(0001)-oriented rhombohedral lanthanum oxyfluoride surface, 20.1 Å thick layer by PBEsol+D3(BJ) → conduction band minimum below the vacuum level 1.52 eV
MgCdI4, neutral Mg-on-Cd antisite in a sheet, 36-atom cell by HSE06 → conduction band minimum below the vacuum level 3.49 eV